Calculated properties

Ta5Nb3 (space group P4/mmm) (+0.75% biaxial strain in the (001) plane) was studied in DFT-PBEsol (remark: doubtful), where its strain energy E<sub>s</sub> equals 1.216 meV atom⁻¹.

perovskite MgGeO<sub>3</sub> was studied in DFT-PBEsol (remark: doubtful), where its directionally averaged hole effective mass (harmonic mean) equals 1.460 m₀.

Within PET-OMat-S (machine-learned potential), TaHf<sub>7</sub>N<sub>4</sub> (space group P3m1, trigonal) ((0001)-plane biaxial strain: +0.8%) is found to have a volume per atom of 15.4 Å3/atom.

HfVMo2N4 (space group P3m1) was studied in PBEsol+DMFT, where its largest local d moment surviving at long times in the paramagnet equals 0.498 Bohr magnetons, its maximum instantaneous local moment of a d shell equals 1.793 Bohr magnetons and its quasiparticle mass renormalization equals 1.449.

monoclinic Nb<sub>12</sub>O<sub>29</sub> ((100)-plane biaxial strain: -1.6%) was studied in DFT-r2SCAN, where its density of states N(E) averaged over approximately E<sub>F</sub> ± 0.4 eV equals 0.178 states/eV per atom, its strain energy E<sub>s</sub> equals 6.497 meV atom⁻¹ and its mean in-plane stress (negative in compression) equals -4.633 GPa.

Sr<sub>2</sub>ZnO<sub>2</sub>I<sub>2</sub> (space group C2/m, monoclinic) was studied in r2SCAN-L, where its calculated VBM–CBM gap equals 3.79 eV.

Within DFT-r2SCAN, ErSc<sub>2</sub>Ga<sub>4</sub> (space group I4/mmm, tetragonal) (remark: doubtful) is found to have a density of states N(E) averaged over approximately E<sub>F</sub> ± 0.2 eV of 1.245 states/eV per atom and a spin polarization near the Fermi level of -50.29 %.

Ti<sub>2</sub>Se<sub>5</sub>S (space group Pm, monoclinic) was studied in r2SCAN+D3(BJ), where its formation energy per atom equals -1.01 eV per atom.

Ti<sub>2</sub>RhAl<sub>2</sub> (space group R3m, rhombohedral) was studied in r2SCAN-L, where its density of states N(E) averaged over approximately E<sub>F</sub> ± 0.2 eV equals 0.867 states/eV per atom.

CsB<sub>3</sub>S<sub>5</sub> (space group P1, triclinic) (ε_[100] = +3%, uniaxial) was studied in DD-r2SCANH, where its calculated VBM–CBM gap equals 4.48 eV.

Within DFT-HSE06, Y<sub>2</sub>ZnSnO<sub>6</sub> (space group C2/m, monoclinic) (lattice fixed to that of Y<sub>2</sub>ZnPtO<sub>6</sub>) is found to have an effective mass of electrons of 0.43 m₀.

Co<sub>3</sub>FeSe<sub>4</sub>S<sub>4</sub> (space group C2/m, monoclinic) was studied in r2SCAN+rVV10, where its density equals 5.556 g/cm^3, its mean nearest-neighbour (NN) spacing equals 2.279 Å, its cell parameter a equals 10.23 Å, its lattice parameter b equals 6.599 Å, its c lattice constant equals 7.824 Å and its conventional unit cell angle β equals 130.0 °.

Within PET-OMat-S+D3(BJ) (machine-learned potential), MgHg<sub>3</sub>TeSe<sub>3</sub> (space group Cm, monoclinic) is found to have a volume per atom of 30.0 Å3/atom.

In experiments on UAs (Fm-3m), the bulk modulus is 90 GPa. UAs (space group P63/mmc) (started as wurtzite) was studied in MACE-MPA-0 (machine-learned potential), where its incompressibility equals 68 GPa.

Within rev-vdW-DF2, ZrTi2Se6 (space group C2/m) (+2% biaxial strain in the (001) plane) is found to have a volume per atom of 24.1 Å3/atom.

Y<sub>4</sub>PtGa<sub>3</sub> (space group Imm2, orthorhombic) (under 0.5 GPa) was studied in DFT-HSE06, where its density of states N(E) averaged over approximately E<sub>F</sub> ± 0.2 eV equals 0.449 states/eV per atom.

Na2LaSbSe4 (space group P2/m) was studied in DFT-PBEsol (remark: without LO-TO splitting), where its ω<sub>max</sub>(Γ) equals 187 cm-1.

Li5HF4 (space group R-3m) was studied in DFT (LDA), where its directionally averaged hole effective mass (harmonic mean) equals 1.459 m₀, its VRH shear modulus G equals 60.65 GPa, its polycrystalline Young's modulus (Hill) equals 142.7 GPa, its elastic stiffness c11 equals 157.5 GPa and its elastic stiffness c12 equals 33.71 GPa.

Within DFT-PBEsol, Rb2MnF4 (space group Fmmm) is found to have a net magnetization of 0.00 Bohr magnetons per atom.

Within BEEF-vdW, Rh<sub>7</sub>Al (space group Fm-3m, cubic) is found to have a volume per atom of 14.2 Å3/atom.

Within EAM (force field), Mo3Al (space group Fm-3m) is found to have a v<sub>L</sub> (polycrystal) of 5.818 km/s, a polycrystalline shear wave velocity of 3.057 km/s and a Θ<sub>D</sub> (elastic) of 401.8 K.

Cd<sub>4</sub>ZnHgS<sub>6</sub> (space group P1, triclinic) was studied in DFT-HSE06, where its formation energy per atom equals -0.68 eV per atom.

Ba<sub>2</sub>Sc<sub>2</sub>O<sub>5</sub> (space group Pbam, orthorhombic) was studied in DFT-HSE06, where its calculated E<sub>g</sub> (direct) equals 4.368 eV and its median of the optical transition energies equals 10.12 eV.

Within HSE03, Zr3InN (space group Pm-3m) is found to have a calculated VBM–CBM gap of 0.00 eV.

Within DFT-HSE06, Y4NO3 (space group Pm-3m) (remark: without LO-TO splitting) is found to have an ω<sub>max</sub>(Γ) of 428 cm-1.

Lu<sub>2</sub>Se<sub>3</sub> (space group R-3m, rhombohedral) was studied in HSE06+D3(BJ), where its calculated E<sub>g</sub> (direct) equals 3.036 eV and its median of the optical transition energies equals 6.022 eV.

SnCl<sub>2</sub>F (space group I4/mmm, tetragonal) was studied in TASK, where its effective mass of electrons equals 0.33 m₀.

La<sub>2</sub>NiCu (space group P4/mmm, tetragonal) was studied in OFR2 (remark: doubtful: it includes the strain energy of another functional's geometry), where its relative total energy (P21/m phase taken as zero) equals 77.03 meV atom⁻¹.

Cd5ZnSTe5 (space group Pmm2) was studied in DFT-PBEsol, where its formation energy per atom equals -0.41 eV per atom.

Within EAM (force field), Ni<sub>2</sub>Cu<sub>5</sub> (space group C2/c, monoclinic) is found to have a volume per atom of 11.8 Å3/atom.

Ti<sub>2</sub>PdRh<sub>5</sub> (space group I4/mmm, tetragonal) was studied in DFT-PBEsol, where its density of states N(E) averaged over approximately E<sub>F</sub> ± 0.2 eV equals 0.790 states/eV per atom.

Al<sub>4</sub>InGaN<sub>2</sub> (space group P-6m2, hexagonal) was studied in MS0, where its density of states N(E) averaged over approximately E<sub>F</sub> ± 0.2 eV equals 0.176 states/eV per atom.